transition-state theory on HSE06-D3(BJ)//r2SCAN+rVV10 predicts that the reaction N-H* + HfCp(NMe2)3 → N-Hf(C5H5)(NMe2)2* + HNMe2 (HfCp(NMe2)3 = (cyclopentadienyl)tris(dimethylamido)hafnium) at a full inhibitor layer of acetic acid (bound by AcOH + NH2* → C2H3O2* + NH3; 4.3 per nm²), less one molecule per cell, on a-Si3N4 with 4.3 NH2/nm² and 4.3 NH/nm² (in-plane cell area 1.16 nm², pressure of the gas 10 Pa) (remark: not checked against measurements; its edge-sharing tetrahedra may be unusually reactive; one patch of a glass that a learned potential made; the slab has a lower form; with estimated vibrations) has a Arrhenius activation energy of the reaction from the adsorbed state (250 °C) of 1.48 eV, a log10 of the rate constant of the reaction from the adsorbed state in s⁻¹ (250 °C) of -3.9, a log10 of the reverse rate constant in s⁻¹ (250 °C) of 7.4 and a log10 of the reaction probability per collision (250 °C) of -15.2.
transition-state theory on optB88-vdW//r2SCAN+rVV10 gives the reaction Ru(EtCp)2 → C14H17Ru* + H* (by C-H scission; Ru(EtCp)2 = bis(ethylcyclopentadienyl)ruthenium) at a full inhibitor layer of trimethylamine (bound by NMe3 → C3H8N* + ½ H2; 3.2 per nm²), less one molecule per cell, on bare Ru(0001) (1.57 nm² cell, gas at 10 Pa) (remark: not checked against measurements; with estimated vibrations) a Arrhenius activation energy of the reaction from the adsorbed state (250 °C) of 0.28 eV, a log10 of the rate constant of the reaction from the adsorbed state in s⁻¹ (250 °C) of 10.1, a log10 of the reverse rate constant in s⁻¹ (250 °C) of 8.0 and a log10 of the reaction probability per collision (250 °C) of 0.0.
transition-state theory on HSE06-D3(BJ)//r2SCAN+rVV10 gives the reaction [C4H10O3P]H* + Hf(NEtMe)4 → [C4H10O3P]Hf(NEtMe)3* + HNEtMe (Hf(NEtMe)4 = tetrakis(ethylmethylamido)hafnium) at a full inhibitor layer of butylphosphonic acid (bound by BuPO3H2 + OH* → PC4H10O3* + H2O; 3.3 per nm²) on amorphous HfO2 with 6.7 OH/nm² (in-plane cell area 1.19 nm², pressure of the gas 10 Pa) (remark: not checked against measurements; from a constrained structure, not a true saddle; one patch of a glass that a learned potential made; with estimated vibrations) a Arrhenius activation energy of the reaction from the adsorbed state (250 °C) of 0.51 eV, a log10 of the rate constant of the reaction from the adsorbed state in s⁻¹ (250 °C) of 4.5, a log10 of the reverse rate constant in s⁻¹ (250 °C) of 2.7 and a log10 of the reaction probability per collision (250 °C) of -9.1.
transition-state theory on ωB97M-V//r2SCAN+rVV10 gives the reaction Mo(cht)(CO)3 → Mo(cht)(CO)2* + CO (Mo(cht)(CO)3 = tricarbonyl(cycloheptatriene)molybdenum) at a full inhibitor layer of (dimethylamino)trimethylsilane (bound by SiMe3(NMe2) + H* → SiC3H9* + C2H7N; 2.8 per nm²), less one molecule per cell, on amorphous SiO2 with 4.1 OH/nm² (in-plane cell area 1.45 nm², pressure of the gas 10 Pa) (remark: not checked against measurements; from a constrained structure, not a true saddle; one patch of a glass that a learned potential made; the slab has a lower form; with estimated vibrations) a Arrhenius activation energy of the reaction from the adsorbed state (250 °C) of 1.82 eV, a log10 of the rate constant of the reaction from the adsorbed state in s⁻¹ (250 °C) of -4.7, a log10 of the reverse rate constant in s⁻¹ (250 °C) of 5.0 and a log10 of the reaction probability per collision (250 °C) of -15.8.
transition-state theory on optB88-vdW//r2SCAN+rVV10 gives the reaction HfCl4 → HfCl3* + Cl* at a full inhibitor layer of 1-octanethiol (bound by OctSH → C8H17S* + ½ H2; 6.1 per nm²) on bare Cu(111) surface (in-plane cell area 1.48 nm², pressure of the gas 10 Pa) (remark: not checked against measurements; from a constrained structure, not a true saddle; the inhibitors move aside, over an unknown barrier; with estimated vibrations) a Arrhenius activation energy of the reaction from the adsorbed state (250 °C) of 3.73 eV, a log10 of the rate constant of the reaction from the adsorbed state in s⁻¹ (250 °C) of -23.2 and a log10 of the reaction probability per collision (250 °C) of -36.4.
transition-state theory on rev-vdW-DF2//r2SCAN+rVV10 predicts that the reaction CoCp2 → C10H9Co* + H* (by C-H scission; CoCp2 = bis(cyclopentadienyl)cobalt) at a full inhibitor layer of (dimethylamino)trimethylsilane (bound by SiMe3(NMe2) → SiC5H14N* + ½ H2; 2.0 per nm²) on bare Co(0001) (1.47 nm² cell, gas at 10 Pa) (remark: not checked against measurements; its electronic state is in doubt; the inhibitors move aside, over an unknown barrier; with estimated vibrations) has a Arrhenius activation energy of the reaction from the adsorbed state (250 °C) of 0.27 eV, a log10 of the rate constant of the reaction from the adsorbed state in s⁻¹ (250 °C) of 8.6 and a log10 of the reverse rate constant in s⁻¹ (250 °C) of 6.3.
transition-state theory on HSE06-D3(BJ)//r2SCAN+rVV10 predicts that the reaction [C6H5N]H* + Hf(NMe2)4 → [C6H5N]Hf(NMe2)3* + HNMe2 (Hf(NMe2)4 = tetrakis(dimethylamido)hafnium) at a full inhibitor layer of aniline (bound by aniline + OH* → C6H6N* + H2O; 4.5 per nm²), less one molecule per cell, on amorphous Al2O3 with 7.2 OH/nm² (in-plane cell area 1.11 nm², pressure of the gas 10 Pa) (remark: not checked against measurements; one patch of a glass that a learned potential made; the slab has a lower form; with estimated vibrations) has a Arrhenius activation energy of the reaction from the adsorbed state (250 °C) of 1.99 eV, a log10 of the rate constant of the reaction from the adsorbed state in s⁻¹ (250 °C) of -10.2, a log10 of the reverse rate constant in s⁻¹ (250 °C) of 8.9 and a log10 of the reaction probability per collision (250 °C) of -22.3.
transition-state theory on HSE06-D3(BJ)//r2SCAN+rVV10 predicts that the reaction O-H* + Ru(tmm)(CO)3 → O-Ru(CO)3(tmm·H)* (Ru(tmm)(CO)3 = tricarbonyl(trimethylenemethane)ruthenium) at a full inhibitor layer of trimethoxy(propyl)silane (bound by Si(nPr)(OMe)3 + H* → SiC5H13O2* + CH4O; 2.0 per nm²), less one molecule per cell, on amorphous TiO2 with 4.1 OH/nm² (in-plane cell area 1.46 nm², pressure of the gas 10 Pa) (remark: not checked against measurements; one patch of a glass that a learned potential made; with estimated vibrations) has a Arrhenius activation energy of the reaction from the adsorbed state (250 °C) of 1.34 eV, a log10 of the rate constant of the reaction from the adsorbed state in s⁻¹ (250 °C) of -0.4, a log10 of the reverse rate constant in s⁻¹ (250 °C) of 1.9 and a log10 of the forward rate per site in s⁻¹, ignoring the reverse reaction (250 °C) of -6.0.
transition-state theory on r2SCAN+rVV10 gives the reaction [CHO2]* + Ru(tmm)(CO)3 → [CHO2]Ru(tmm)(CO)2* + CO (Ru(tmm)(CO)3 = tricarbonyl(trimethylenemethane)ruthenium) at a full inhibitor layer of HCOOH (bound by HCOOH → CHO2* + ½ H2; 5.6 per nm²), less one molecule per cell, on bare TiN(100) surface (in-plane cell area 1.78 nm², pressure of the gas 10 Pa) (remark: not checked against measurements; with estimated vibrations) a Arrhenius activation energy of the reaction from the adsorbed state (250 °C) of 2.01 eV, a log10 of the prefactor of the reaction from the adsorbed state in s⁻¹ (250 °C) of 13.1, a log10 of the rate constant of the reaction from the adsorbed state in s⁻¹ (250 °C) of -6.3, a log10 of the reverse rate constant in s⁻¹ (250 °C) of 9.2, a Arrhenius activation energy of desorption of the gaseous product (250 °C) of 0.58 eV and a log10 of the prefactor of desorption of the gaseous product in s⁻¹ (250 °C) of 15.8.
transition-state theory on ωB97M-V//r2SCAN+rVV10 predicts that the reaction O-H* + Ru(EtCp)(NC4H4) → O-Ru(EtCp)* + pyrrole (Ru(EtCp)(NC4H4) = (ethylcyclopentadienyl)(pyrrolyl)ruthenium) on hydroxylated monoclinic ZrO2(-111), with 4.5 bridging OH per nm² (1.33 nm² cell, gas at 10 Pa) (remark: r2SCAN+rVV10 missed its lab check on sticking probabilities; a higher saddle may lie on the way; a lower path may exist) has a Arrhenius activation energy of the reaction from the adsorbed state (250 °C) of 1.88 eV, a log10 of the rate constant of the reaction from the adsorbed state in s⁻¹ (250 °C) of -4.1, a log10 of the reverse rate constant in s⁻¹ (250 °C) of 3.7 and a log10 of the reaction probability per collision (250 °C) of -6.6.
transition-state theory on ωB97M-V//r2SCAN+rVV10 predicts that the reaction O-H* + HfCpCl3 → O-Hf(C5H5)Cl2* + HCl (HfCpCl3 = trichloro(cyclopentadienyl)hafnium) on amorphous WO3 with 4.1 OH per nm² (a model of tungsten's native oxide) (1.46 nm² cell, gas at 10 Pa) (remark: r2SCAN+rVV10 missed its lab check on sticking probabilities; a lower path may exist; one patch of a glass that a learned potential made) has a Arrhenius activation energy of the reaction from the adsorbed state (250 °C) of 0.65 eV, a log10 of the rate constant of the reaction from the adsorbed state in s⁻¹ (250 °C) of 5.2, a log10 of the reverse rate constant in s⁻¹ (250 °C) of 10.6 and a log10 of the reaction probability per collision (250 °C) of -1.4.
transition-state theory on optB88-vdW//r2SCAN+rVV10 predicts that the reaction Ru(EtCp)2 → C14H17Ru* + H* (by C-H scission; Ru(EtCp)2 = bis(ethylcyclopentadienyl)ruthenium) at a full inhibitor layer of (dimethylamino)trimethylsilane (bound by SiMe3(NMe2) → SiC5H14N* + ½ H2; 2.0 per nm²) on bare Mo(110) surface (in-plane cell area 1.54 nm², pressure of the gas 10 Pa) (remark: not checked against measurements; the inhibitors move aside, over an unknown barrier; with estimated vibrations) has a Arrhenius activation energy of the reaction from the adsorbed state (250 °C) of 1.23 eV, a log10 of the rate constant of the reaction from the adsorbed state in s⁻¹ (250 °C) of 1.1, a log10 of the reverse rate constant in s⁻¹ (250 °C) of 3.3 and a log10 of the reaction probability per collision (250 °C) of -9.1.